Simulation summary

1. ZrNbC2 (space group R-3m): DFT-r2SCAN 300 K resistivity of 8-nm-wide square nanowires from r2SCAN, corrected for spin-orbit interaction where applicable 35.0 μΩ-cm, τ_Drude (300 K, r2SCAN, SOC-corrected where applicable) 6.6 fs, ρph(77 K) from Ziman's formula (r2SCAN, with any SOC correction) 2.10 μΩ-cm, plasma frequency (r2SCAN, with any SOC correction) 5.69 eV, r2SCAN phonon-limited temperature coefficient of resistivity α at 300 K with any correction for spin-orbit coupling 0.449 % per K, ρ_max/ρ_min over directions (r2SCAN, SOC-corrected where applicable) 1.19